At the PBEsol ΔSCF on r²SCAN+rVV10 geometries level, a surface Al atom (bonded to 3 O, and to S of the adsorbate; level with the adsorbate-free surface's top heavy atom) beside reacted H2S (split into SH (on Al) and H (on O)) on bare amorphous Al2O3 substrate (adsorption density 0.90 nm⁻²) (remark: its lab check passed, but had no case like this; one small patch, and a learned potential made the glass; its calibration, in a metal, may not carry over; other products may be lower) shows a core-level Al 2p3/2 binding energy (from the vacuum level of the adsorbate-free surface, calibrated to one measured line) of 79.42 eV.